First-principles data

Compound, System, Functional, Remark, Result
amorphous Zr2Al2O7 network, "reaction Al-O + NH3 → Al-NH2 + H-O of one molecule with one Al-O bond, at one 1.79 Å bond picked for a low product, with the attacked Al bonded to 4 O, and the leaving O to 2 Al and 1 Zr at angles of 112° and 135° to the bond, in the product", r²SCAN+rVV10, a learned potential made the glass; other bonds change too; the attacked bond doesn't fully break, distance of the departing oxygen atom from the attacked aluminum atom 2.00 Å; d(Al–N) between the attacked atom and the N from the molecule 1.93 Å; separation between the incoming molecule's N and the transferred H 2.73 Å; r(leaving O···transferred H) 0.98 Å
an adatom of O on free-standing monolayer 1T-ZrSe2, -, dielectric-dependent range-separated hybrid r²SCAN, a lower state was found; a charge is only barely stable, most stable charge state for E_F at midgap -2 e
adsorbed CH3C(CH)CH3 on silicon-terminated MoSi2(10-11) (hexagonal polymorph), -, RPBE//rev-vdW-DF2, the same calculation in rev-vdW-DF2 missed its lab check, formation energy ΔE_f with respect to gaseous CH4 and H2 4.02 eV
clean TiN(100), "reaction [C6H5S]* + Ru(tmm)(CO)3 → [C6H5S]Ru(tmm)(CO)2* + CO (Ru(tmm)(CO)3 = tricarbonyl(trimethylenemethane)ruthenium) at a full inhibitor layer of benzenethiol (bound by PhSH → C6H5S* + ½ H2; 2.8 per nm²), 1.78 nm² cell", r²SCAN+rVV10, not checked against measurements; a higher saddle may lie on the way; a spectator ligand has slipped on or left its metal; an unconfirmed saddle; its electronic state is in doubt, activation barrier from the adsorbed state 1.51 eV
the gas-phase dissociative electron attachment e⁻ + CHI → CI + H⁻, -, PBE0-D3(BJ)//ωB97X-D3(BJ), not checked against measurements; a ground state's spin is unsure, 0 K thermochemical threshold energy 2.76 eV
the gas-phase reaction GeMe(OH)3 → GeMe(OH)2 + OH, -, ωB97M(2)//PBE0-D3(BJ), not checked against measurements, "bond dissociation enthalpy, ΔH_298 452.3 kJ/mol"
the reaction chain-C6* → 2 CCC* on Si-terminated C54-TiSi2(111), chain-C6: a chain of bare carbon atoms, harmonic transition-state theory on rev-vdW-DF2, this method missed its lab check on barriers; the surface itself rearranges; a much lower path may exist, "log10(k_1/s⁻¹), forward step, T = 200 °C -3.6; log10(k_1/s⁻¹), forward step, T = 300 °C -0.5; log10(k_1/s⁻¹), forward step, T = 400 °C 1.7; log10 of the reverse reaction rate per site in s⁻¹ at unit coverages and 300 °C -1.2"
second transition state in the aqueous cleavage of the B-N bond of B(OH)2-NHBH2 (a cluster model of boron nitride) by HF with H3O⁺, "3 further explicit waters, etchant at 1 mol/L, its parts already together, associative path; at this point: H transfer", ωB97M-V/SMD//B3LYP-D4, -, B-N Wiberg bond order (bond to the leaving group) 0.81; central B atomic charge (IAO) 0.92 e; IAO partial charge of the leaving nitrogen atom -0.82 e
"AlN(10-10), with one NH2 on each top Al and one H on each top N", "band of the antisymmetric N-H stretch of NH2 bonded to Al (one mode per cell) at the reacting site after the step N-H* + Hf(NEtMe)4 → N-Hf(NEtMe)3* + HNEtMe, 0.9 nm² cell", rev-vdW-DF2, the product may have lower forms, average length of the bonds undergoing the stretching vibration 1.021 Å
amorphous indium gallium zinc oxide with an atomic ratio of In:Ga:Zn = 1:3:2, "Ga atom (bonded to 4 O; 3.86 Å from the defect) at interstitial H (charge -1; as a hydroxyl; nearest metals Ga at 2.3 Å, Zn at 2.5 Å, Ga at 2.8 Å, Zn at 2.8 Å and Ga at 2.9 Å)", r²SCAN, "not checked against measurements; a learned potential made the glass; metals trap two of the electrons, and in HSE06 such forms are almost never as stable as charge +1; without the cell's charged background, about 0.2 eV higher per unit of positive charge; with the core hole its sign may differ", "Ga 1s binding energy shift in the initial-state approximation, relative to the Ga mean in the pristine film 0.07 eV; initial-state chemical shift of the Ga 1s XPS binding energy from the same atom's defect-free value 0.09 eV"
Mg-substituted wurtzite ZnO (33.3% cation-site substitution), "(0001) film at +3% biaxial strain, one quasi-random Zn32Mg16O48 cell", GGA-PBEsol, the same calculation in r2SCAN+rVV10 missed its lab check, "optical dielectric constant normal to the c-axis 4.16; extraordinary component of the high-frequency dielectric tensor, E ∥ c 4.23"
"aqueous conversion of [In(C4H13N3)(H2O)3]³⁺ (distorted octahedral, singlet, ligand bound by 3 amine N) to [In(C4H13N3)(H2O)4]³⁺ (capped trigonal prismatic, singlet, ligand bound by 3 amine N)", "balanced by liquid water; ligand, in any protonation state: diethylenetriamine", LC-ωPBE-D3(BJ)/SMD//B3LYP-D4 with no outer waters, not checked against measurements, standard free energy change ΔG° at 25 °C 22.3 kJ/mol